compound & symmetry & case & method & result \\
\hline
ordered Hf$_{0.5}$Zr$_{0.5}$S$_{1.25}$Te$_{0.75}$ & Pm & nanosheet, 2 layers & r2SCAN+D3(BJ)-ATM & workfunction 5.1 eV \\
Ba$_2$MoO$_4$ & I4/mmm & V$_{\mathrm{O}}^{0}$ center (next to 2 Mo), 35-atom cell, from the pure elements & PBEsol & formation enthalpy 5.9 eV \\